Relaxed structures from a DFT study of interstitial Au in In4AsP3 (P-43m)

They can include metastable forms and reference structures, such as a clean host or a free molecule. Learned potentials proposed many of the starting structures, and made any amorphous part.

A periodic cell (As6AuIn24P18, net moment 1 μB), relaxed in DD-RSH-CAM:
49
Lattice="-5.9341 -5.9341 5.9341 -5.9341 5.9341 5.9341 -5.9341 0 -11.8683" pbc="T T T"
In -7.436 -1.494 -10.326
In -7.456 1.527 -7.428
P -9.001 -2.873 -5.996
As -5.945 0.021 -5.927
P -8.925 2.97 -5.926
In -10.412 -4.429 -4.431
In -7.454 -1.454 -4.414
In -10.386 1.519 -4.418
P -11.898 -2.967 -2.98
P -8.909 0.032 -2.961
P -2.936 0.052 -2.96
P -5.868 -2.871 -2.871
P -11.904 2.941 -2.943
P -5.942 2.969 -2.948
In -10.303 -1.583 -1.579
In -7.428 -4.434 -1.459
In -13.423 1.495 -1.502
In -7.456 1.528 -1.489
In -4.348 -1.401 -1.424
In -10.424 4.345 -1.434
As -11.811 -0.079 -0.056
P -8.904 -2.982 0.01
As -5.952 0.039 0.029
P -8.907 2.955 0.048
In -10.374 -4.418 1.525
In -13.394 -1.529 1.525
In -7.469 -1.487 1.497
In -10.364 1.505 1.547
In -4.439 1.548 1.511
Au -13.394 1.556 1.527
In -7.452 4.442 1.527
P -5.957 -2.937 2.937
P -2.966 0.053 2.945
P -14.915 -0.062 3.045
P -8.912 -0.005 2.99
P -5.957 2.975 2.979
In -4.501 -1.402 4.344
In -7.418 -4.388 4.435
In -10.358 -1.515 4.437
In -7.477 1.536 4.436
In -4.446 4.418 4.426
P -8.899 -2.956 5.938
As -5.973 0.036 5.939
As -5.947 5.921 5.926
As -11.852 -0.015 5.953
P -8.892 2.993 5.977
In -7.458 -1.487 7.442
In -10.37 1.527 7.451
P -8.934 -0.009 8.904

A periodic cell (As6AuIn24P18, charge +3), relaxed in DD-RSH-CAM with forces of up to 0.10 eV/Å left:
49
Lattice="-5.9341 -5.9341 5.9341 -5.9341 5.9341 5.9341 -5.9341 0 -11.8683" pbc="T T T"
In -7.468 1.52 -7.452
P -8.929 -2.979 -5.988
As -5.881 0.058 -5.981
As -11.899 0.014 -5.895
P -8.915 2.952 -5.949
In -10.616 -4.377 -4.534
In -7.451 -1.262 -4.459
In -10.374 1.539 -4.434
P -2.945 0.012 -2.987
P -11.887 2.965 -2.987
P -5.921 2.953 -2.952
P -11.903 -2.939 -2.943
P -8.928 0.048 -2.936
In -10.338 -1.521 -1.521
In -4.379 -1.386 -1.45
In -13.362 1.48 -1.547
In -7.433 1.539 -1.488
In -10.419 4.37 -1.486
In -7.355 -4.393 -1.258
P -8.911 -2.931 0.048
As -11.852 -0.022 -0.014
As -5.962 0.012 0.025
P -8.907 2.974 -0.011
In -10.347 -4.403 1.533
In -13.342 -1.565 1.476
In -7.429 -1.504 1.545
In -1.553 -1.539 1.518
In -10.303 1.47 1.496
In -4.423 1.525 1.504
In -7.466 4.392 1.525
Au -13.817 1.941 1.965
P -2.962 0.008 2.947
P -5.917 -2.988 2.984
P -14.807 -0.059 2.959
P -8.881 -0.009 2.986
P -11.798 2.947 2.998
P -5.944 2.946 2.959
In -7.443 -4.42 4.423
In -10.315 -1.534 4.408
In -4.512 -1.384 4.374
In -7.443 1.516 4.428
In -4.41 4.398 4.379
P -8.887 -2.98 5.936
P -8.931 2.952 5.916
As -5.98 5.831 5.884
As -11.812 -0.096 5.983
In -7.462 -1.51 7.449
In -10.35 1.511 7.452
P -8.91 -0.01 8.893

A periodic cell (As6AuIn24P18, charge -1), relaxed in DD-RSH-CAM:
49
Lattice="-5.9341 -5.9341 5.9341 -5.9341 5.9341 5.9341 -5.9341 0 -11.8683" pbc="T T T"
In -7.485 1.544 -7.39
In -10.416 4.366 -7.376
As -5.994 0.052 -5.842
P -8.998 2.906 -5.844
P -9.086 -2.768 -5.719
In -10.414 -4.436 -4.353
In -4.471 1.528 -4.352
In -7.494 -1.425 -4.281
In -10.466 1.388 -4.312
P -11.748 3.3 -3.057
P -11.92 -2.947 -2.919
P -5.932 -2.929 -2.927
P -3.013 -0.011 -2.938
P -5.988 2.972 -2.902
P -8.922 0.023 -2.797
In -12.563 0.504 -2.425
In -7.409 -4.39 -1.473
In -4.455 -1.492 -1.442
In -7.469 1.551 -1.414
Au -13.346 2.888 -1.369
In -10.328 4.604 -1.43
In -10.392 -1.526 -1.35
P -8.961 3.013 0.041
P -8.897 -3.016 0.07
As -11.971 -0.018 0.129
As -5.983 0.003 0.057
In -1.556 -1.352 1.491
In -10.417 1.518 1.522
In -7.483 4.436 1.543
In -13.458 -1.553 1.56
In -7.487 -1.505 1.551
In -4.496 1.529 1.551
P -5.946 -2.945 2.969
P -8.965 0.007 2.987
P -14.793 0.074 2.999
P -3.028 0.062 3.009
P -6.016 2.964 3.006
In -7.455 -4.424 4.37
In -10.416 -1.494 4.449
In -7.537 1.53 4.443
In -4.503 -1.445 4.454
As -5.945 -5.868 5.898
P -8.99 -3.061 5.859
As -6.053 0.006 5.915
As -11.895 0.008 5.978
P -8.926 3.003 6
In -7.554 -1.622 7.351
In -10.37 1.502 7.486
P -9.053 -0.167 8.848
